First-principles data

According to r²SCAN, a (010) film of HfO2 (about 8 Å thick) has a calculated smallest direct gap of 2.308 eV.
According to LDA, a sheet of ordered Mo0.5W0.5Te2 (C2/m) (4 layers) has a calculated smallest direct gap of 0.898 eV.
At the HSE06@PBE level, SiGeO4 (P21) shows a calculated smallest direct gap of 6.515 eV.
According to HSE06@PBE, the (10-10) facet of InGa5P3As3 (P31m) (6.0 Å film) has a calculated smallest direct gap of 2.099 eV.